Simulation summary

compound, theory, remark, refractive index at 633 nm
non-crystalline SiO₂-TiO₂ (molar ratio 94:6), r²SCAN with HSE06's shift, a learned potential made the glass, 1.494
amorphous (ZnO)0.876(In2O3)0.124, r²SCAN with HSE06's shift, a learned potential made the glass, 2.153
amorphous 50ZnO·29MgO·16GeO2·5SnO2, r²SCAN with HSE06's shift, a learned potential made the glass, 1.876
"amorphous B32C15N25H28 (at.%, ρ = 1.753 g/cm³)", r²SCAN with HSE06's shift, a learned potential made the glass; this method failed a lab check: refractive index, 1.912
amorphous (ZnO)0.595(SnO2)0.324(In2O3)0.081, r²SCAN with HSE06's shift, a learned potential made the glass, 2.075